formula	symmetry	system	method	remark	result	lab value
rock-salt ZrN	Fm-3m	-1% biaxial strain in the (001) plane	DFT (LDA)	-	density of states within about 0.2 eV of the Fermi level 0.314 states/eV per atom; mean Fermi velocity 10.63 10⁵ m/s; energy relative to the unstrained cell 5.533 meV/atom; mean in-plane stress, positive in tension -7.872 GPa	-
CsAg2SbTe4	I-42m	-	r2SCAN+D3(BJ)	doubtful	density of states within about 0.2 eV of the Fermi level 0.043 states/eV per atom	-
niobium(IV) oxide (NbO2)	I41/amd	-	revTPSS	-	density of states within about 0.2 eV of the Fermi level 0.242 states/eV per atom	-
bct elemental tin	I4/mmm	-	DFT (r2SCAN)	-	density of states within about 0.2 eV of the Fermi level 0.514 states/eV per atom; mean Fermi velocity 15.71 10⁵ m/s; shear modulus (Hill average) 10.99 GPa; Young's modulus (Hill average) 30.77 GPa; elastic constant C11 60.60 GPa; elastic constant C12 39.52 GPa	Sn (tetragonal, I41/amd): Young's modulus 54.3 GPa (polycrystal); Sn (β-Sn (white), I41/amd): shear modulus 19.9 GPa
Co2Ni2SiGe3	Pm	using the Pd2Ni2SiGe3 cell parameters	AM05	-	density of states within about 0.2 eV of the Fermi level 0.526 states/eV per atom	-
Cr3InN	Pm-3m	-	DFT (LDA)	-	density of states within about 0.2 eV of the Fermi level 1.066 states/eV per atom; shear modulus (Hill average) 132.5 GPa; Young's modulus (Hill average) 340.6 GPa; elastic constant C11 492.5 GPa; elastic constant C12 150.2 GPa; elastic constant C44 111.6 GPa	-
CuNiF4	Cmmm	uniaxial [100] strain of +1.5%	DFT (PBE)	doubtful	density of states within about 0.2 eV of the Fermi level 0.617 states/eV per atom; spin polarisation near the Fermi level 93.97 %; largest spin moment on one atom 1.563 μB; energy relative to the unstrained cell 1.788 meV/atom; uniaxial stress, positive in tension 2.327 GPa	-
BaCuGaP2	I-4m2	[100], [001] shear strain component = +2.25%	DFT (PBE)	doubtful	density of states within about 0.2 eV of the Fermi level 0.092 states/eV per atom	-
ZrNbSiGe	Pmm2	-	DFT (LDA)	-	density of states within about 0.2 eV of the Fermi level 0.484 states/eV per atom	-
PdIr3GeSi3	Pm	using the PdNi3GeSi3 cell parameters	DFT (PBEsol)	-	density of states within about 0.2 eV of the Fermi level 0.298 states/eV per atom	-
Cu3PBi	Pmm2	-	r2SCAN+D3(BJ)	-	density of states within about 0.2 eV of the Fermi level 0.357 states/eV per atom	-
MoCu	R-3m	-	DFT (PBEsol)	-	density of states within about 0.2 eV of the Fermi level 0.722 states/eV per atom; mean Fermi velocity 5.861 10⁵ m/s	-
PbSi2CGe2	P3m1	-	DFT (PBE)	-	density of states within about 0.2 eV of the Fermi level 0.283 states/eV per atom	-
NiFe	Pm-3m	under 7.5 GPa	DFT (LDA)	-	density of states within about 0.2 eV of the Fermi level 1.521 states/eV per atom; spin polarisation near the Fermi level -83.68 %; largest spin moment on one atom 2.568 μB	Fe0.5Ni0.5 (alloy, Fm-3m) at ambient pressure: ordered moment 2.6 μB (for Fe, neutron diffraction and magnetometry)
lithium auride (LiAu)	R-3m	-	SCAN	-	density of states within about 0.2 eV of the Fermi level 0.282 states/eV per atom; mean Fermi velocity 10.45 10⁵ m/s	-
PbGa2H2	P-3m1	-	PW91	-	density of states within about 0.2 eV of the Fermi level 0.133 states/eV per atom	-
Pd4GeSi	P-6m2	-	DFT (PBE)	-	density of states within about 0.2 eV of the Fermi level 0.509 states/eV per atom	-
GeGa2Te4	-	sheet	DFT (PBEsol)	-	density of states within about 0.2 eV of the Fermi level 0.289 states/eV per atom	-
Ga2PC2	I4/mmm	-	DFT (PBEsol)	-	density of states within about 0.2 eV of the Fermi level 0.356 states/eV per atom	-
PtAu	P4/mmm	under biaxial strain of +1% in the (110) plane	r2SCAN+rVV10	-	density of states within about 0.2 eV of the Fermi level 0.708 states/eV per atom; mean Fermi velocity 5.463 10⁵ m/s; energy relative to the unstrained cell 1.243 meV/atom; mean in-plane stress, positive in tension 1.113 GPa	-
rhombohedral Sb	R-3m	-2% biaxial strain in the (0001) plane	DFT (PBEsol)	doubtful	density of states within about 0.2 eV of the Fermi level 0.163 states/eV per atom	-
L11 NiCu	R-3m	-	DFT (LDA)	doubtful	density of states within about 0.2 eV of the Fermi level 0.828 states/eV per atom	-
TaW3Mo2	Cm	-2% uniaxial strain along [010]	DFT (PBEsol)	-	density of states within about 0.2 eV of the Fermi level 0.413 states/eV per atom; energy relative to the unstrained cell 7.065 meV/atom; uniaxial stress, positive in tension -6.955 GPa	-
C40 VSi2	P6422	-4.5% biaxial strain in the (10-10) plane	DFT (LDA)	-	density of states within about 0.2 eV of the Fermi level 0.503 states/eV per atom; energy relative to the unstrained cell 86.04 meV/atom; mean in-plane stress, positive in tension -27.05 GPa	-